First-principles data

Q: What does transition-state theory on rev-vdW-DF2//r2SCAN+rVV10 give for the reaction O-GaEt2* + H2O → O-GaEt(OH)* + C2H6 (co-reactant's ligand exchange; following O-H* + GaEt3 → O-GaEt2* + C2H6; the grafted Ga is bonded to one O and one OH of the surface) on hydroxyl-covered β-Ga2O3(010) surface bearing 5.8 terminal and 5.8 bridging OH groups nm⁻² (in-plane supercell area 1.37 nm²) (remark: r2SCAN+rVV10 missed its lab check on barriers; a higher saddle may lie on the way; a lower path may exist; the barrier may be largely the molecule's release from another site)?
A: The log10 of the reaction rate per free site in s⁻¹ from the gas at 1 Torr and 100 °C is -6.0, the log10 of the reaction rate per free site in s⁻¹ from the gas at 1 Torr and 200 °C is -4.4, the log10 of the reaction rate per free site in s⁻¹ from the gas at 1 Torr and 300 °C is -3.3, the log10 of the reaction rate per free site in s⁻¹ from the gas at 1 Torr and 400 °C is -2.5, the log10 of the rate constant in s⁻¹ from the adsorbed state at 100 °C is -3.7 and the log10 of the rate constant in s⁻¹ from the adsorbed state at 200 °C is -0.2.

Task: estimate the rev-vdW-DF2 result for the reaction O2* → 2 O* on Si-terminated PtSi(011) (axes b < a < c) (remark: this method missed its lab check; it probably has a faster way to split; no saddle, as the path falls straight to the products; a reactant or product has no intact minimum).
Answer: highest energy on the proposed pathway, relative to the vapor-phase reactant -2.75 eV

Q: What does LAK on r2SCAN geometries give for a Zn atom (bonded to 4 O at 1.92 to 2.05 Å) in amorphous In-Ga-Zn oxide (In:Ga:Zn = 2:1:3) (defect-free, quenched sample 1) (remark: such values missed their lab check; a learned potential made the glass)?
A: The ⁶⁷Zn quadrupole coupling C_Q (eQV_zz/h) is 21.8 MHz.

Q: What does r2SCAN+rVV10 give for one Ni atom on free-standing pristine monolayer 1T-PtSe2 (remark: this method missed its lab check; may not be converged)?
A: The energy at the penetration transition state, referenced to the free atom is -1.47 eV and the energy change on moving one Ni atom from the bulk to the transition state for crossing the sheet is 3.38 eV.